Simulation summary

crystal; case; method; remark; result
AlN (P63mc) with Se on 6.25% of the N sites (3.0×10²¹ cm⁻³); periodic array of neutral dopants, at the undoped r2SCAN lattice, no spin-orbit coupling; TASK on r2SCAN geometries; "not checked against measurements; the structure may be peculiar to so small a cell"; "calculated mean energy of the lowest majority-spin impurity band in the gap (above the valence band edge) 0.13 eV; calculated bottom of the lowest majority-spin impurity band in the gap (above the valence band edge) -0.28 eV; calculated top of the lowest majority-spin impurity band in the gap (above the valence band edge) 0.50 eV; filling of the lowest majority-spin impurity band in the gap 100 %; share on Se of the lowest majority-spin impurity band in the gap 35 %; share on Se's neighbors of the lowest majority-spin impurity band in the gap 10 %"
HfS2 (P-3m1) with 11.1% V substitution for Hf (1.7×10²¹ cm⁻³); layered bulk crystal, periodic neutral dopants, pristine r2SCAN+rVV10 cell, no SOC; r2SCAN on r2SCAN+rVV10 geometries; "not checked against measurements; the valence band edge is ill-defined"; "calculated mean energy of the lowest majority-spin impurity band in the gap (above the valence band edge) 0.16 eV; calculated bottom of the lowest majority-spin impurity band in the gap (above the valence band edge) -0.04 eV; calculated top of the lowest majority-spin impurity band in the gap (above the valence band edge) 0.25 eV; filling of the lowest majority-spin impurity band in the gap 22 %; share on V of the lowest majority-spin impurity band in the gap 68 %; share on V's neighbors of the lowest majority-spin impurity band in the gap 16 %"